Simulation summary

MACE-MPA-0 (machine-learned potential) predicts that a neutral Cd-site vacancy (site 1 of 3) in monoclinic Pb₄Cd₃SnSe₈ (Pm, no. 6) (32-atom cell, from the pure elements) has a defect formation enthalpy ΔHf of 1.05 eV.
vdW-DF3-opt2 predicts that a neutral Te-site vacancy (site 2 of 3) in monoclinic Ba₂AlTe₄ (P2₁/m, no. 11) (28-atom cell, from the pure elements) (remark: doubtful: it includes the strain energy of another functional's geometry) has a defect formation enthalpy ΔHf of 2.41 eV.
r²SCAN+SOC predicts that a neutral Sn antisite on the Hg site in monoclinic Cu₂HgSnSe₃Te (Cm, no. 8) (32-atom cell, from the pure elements) (remark: doubtful: it includes the strain energy of another functional's geometry) has a defect formation enthalpy ΔHf of 0.72 eV.
GGA-PBEsol predicts that a neutral Mg antisite on the Au site in tetragonal BaMgAu₂Ga (I-4m2, no. 119) (25-atom cell, from the pure elements) has a defect formation enthalpy ΔHf of 1.33 eV.
r²SCAN gives a neutral Nb-site vacancy in hexagonal Nb₂RhAl₃ (P6₃/mmc, no. 194) (36-atom cell, from the pure elements) a defect formation enthalpy ΔHf of 3.57 eV.
SevenNet-l3i5 (machine-learned potential) gives a neutral Zr vacancy in Zr3SnTe8 (P63mc) (24-atom cell, from the pure elements) a defect formation enthalpy ΔHf of 2.71 eV.
HSE predicts that a neutral Cu antisite on the Sn site (site 1 of 2) in hexagonal Au₄CuSn₃ (P-6m2, no. 187) (32-atom cell, from the pure elements) (remark: doubtful: it includes the strain energy of another functional's geometry) has a defect formation enthalpy ΔHf of 0.82 eV.
r²SCAN predicts that a neutral P-on-Ga antisite (site 2 of 5) in InGa5P5As (Cm) (36-atom cell, from the pure elements) has a defect formation enthalpy ΔHf of 2.59 eV.